AuSbS2 (space group P-1), (010) slab, 11.6 Å film / r2SCAN / surface energy γ 0.34 J m-2
CaRuNiGa2 (space group I-4m2), (100) slab, 8.3 Å film / PBEsol / surface energy γ 1.55 J m-2
TaRh6Pt5 (space group Cmmm), (010) surface, 5.8 Å film / mBEEF (remark: doubtful: it includes the strain energy of another functional's geometry) / surface energy γ 2.08 J m-2
ordered PbS0.25Se0.75 (space group P2_1/m), (001) slab, 12.1 Å film / PBEsol / surface energy γ 0.22 J m-2
VCr2 (space group Cmcm), (010) slab, 6.1 Å film / LDA (remark: doubtful: it includes the strain energy of another functional's geometry) / surface energy γ 3.68 J m-2
KBiS2 (space group P-3m1), (10-10) slab, 10.5 Å film / optB86b-vdW (remark: doubtful: it includes the strain energy of another functional's geometry) / surface energy γ 0.47 J m-2
ordered In0.25Al0.75P0.5As0.5 (space group Cm), (010) slab, 10.0 Å film / PET-MAD-S 1.6 (machine-learned potential) / surface energy γ 0.83 J m-2
Fr3Bi (space group Fm-3m), (110) slab, 6.6 Å film / PET-MAD-S 1.6 (machine-learned potential) / surface energy γ 0.04 J m-2
NbPtSi (space group Pnma), (001) slab, 11.0 Å film / PBEsol / surface energy γ 2.47 J m-2
Co4NiAl5 (space group P4/mmm), (110) slab, 4.0 Å film / SG4 (remark: doubtful: it includes the strain energy of another functional's geometry) / surface energy γ 2.48 J m-2
HfPdSi (space group P-62m), (10-10) slab, 13.2 Å film / r2SCAN / surface energy γ 2.04 J m-2
MgZrCo2 (space group Fm-3m), (110) slab, 8.6 Å film / HSE06 (remark: doubtful: it includes the strain energy of another functional's geometry) / surface energy γ 2.28 J m-2
Mg2La8In (space group C2/m), (110) slab, 10.4 Å film / PET-OMat-S (machine-learned potential) / surface energy γ 0.69 J m-2
ordered Mg0.2Zn0.8S0.8Te0.2 (space group R3m), (11-20) slab, 5.9 Å film / HISS (remark: doubtful: it includes the strain energy of another functional's geometry) / surface energy γ 0.43 J m-2
Mg2Ir2Al (space group Immm), (100) slab, 3.9 Å film / SevenNet-0 (machine-learned potential) / surface energy γ 1.41 J m-2
Ge4C (space group C2/m), (110) slab, 10.8 Å film / BEEF-vdW (remark: doubtful: it includes the strain energy of another functional's geometry) / surface energy γ 0.80 J m-2